crystal & space group & case & theory & result \\
\hline
YOsGe$_3$ & I4mm, tetragonal & - & DFT-LDA & volume 18 Å³/atom \\
Fr$_4$Au$_4$Se$_3$S & Imm2, orthorhombic & at p = 4.5 GPa & HSE06 hybrid DFT & calculated smallest direct gap 2.788 eV \\